- one Zr atom on free-standing monolayer 1H-TaS2 with O in place of one S of the upper face, at the transition state for passing through: rev-vdW-DF2 minimum Zr–Ta separation 2.91 Å, energy required to deform the sheet 6.57 eV